* RbGdTi2O6 (Cmc21): r2SCAN formation energy -3.23 eV atom⁻¹
* Ga3GeTe2 (R3m): r2SCAN+rVV10 formation energy -0.21 eV atom⁻¹
* MgInSe2 (P4/mmm): r2SCAN D_calc 5.34 g/cm3, energy above the convex hull of competing phases 130 meV/atom, crystal binding energy relative to isolated atoms 3.24 eV atom⁻¹, density of states at the Fermi level 0.24 per eV per atom
* ThTe2S (Cmcm): r2SCAN+rVV10 cell volume per atom 28.0 Å3/atom
* Y5ZnSe4(110) slab (I4/m): r2SCAN work function 2.80 eV
* SiO2 (P212121): GW (G0W0@r2SCAN) calculated bandgap 9.60 eV; vs observed: SiO2 (amorphous, fused silica): band gap 8.9 eV
* double perovskite La2MgGeO6, temperature: 300: r2SCAN lattice thermal conductivity along the most conductive direction at 300 K (BTE, r2SCAN) 3.71 W m-1 K-1, directionally averaged lattice thermal conductivity κl at 300 K for a monoisotopic composition (Peierls–Boltzmann equation, r2SCAN) 3.06 W m-1 K-1, 4ph scattering rate Γ_4ph normalised by the total rate for heat-carrying modes at 300 K (BTE with r2SCAN force constants) 16.8 %, Λ at κ_cum/κL = 0.5 (r2SCAN phonon BTE, 300 K) 5.7 nm, a-axis lattice thermal conductivity at 300 K (r2SCAN, phonon BTE) 2.69 W m-1 K-1, r2SCAN lattice thermal conductivity κL in the b direction at 300 K from the phonon Boltzmann equation 2.69 W m-1 K-1
* Pd3S4 (Fd-3m): r2SCAN cell volume per atom 18.1 Å3/atom
* LuAgMg4S6 (Fddd), temperature: 300: Boltzmann equation in PET-MAD, on a structure that the potential relaxed and DFT didn't 4ph share of the total scattering rate of heat-carrying phonons at 300 K (phonon BTE with an ML potential) 13.0 %, thermal-conductivity-weighted median phonon mean free path at 300 K from the BTE with a machine-learning interatomic potential 12.2 nm, lattice thermal conductivity κa at 300 K (Boltzmann transport, ML potential) 1.58 W m-1 K-1, BTE-calculated LTC along the b axis at 300 K using a machine-learning force field (MLFF) 1.20 W m-1 K-1, c-axis lattice thermal conductivity at 300 K from the Boltzmann transport equation with a machine-learned potential 1.68 W m-1 K-1
* Cd4SeS3 (I-42m): HSE06 net spin moment 0.00 μB per atom
* sulvanite-type Cu3TaSe4 (P-43m), (110) surface: r2SCAN+rVV10 E_surf 0.77 J m⁻²
* SrCuSF (P4/nmm): r2SCAN shear elastic modulus 37 GPa, Young's modulus of elasticity 95 GPa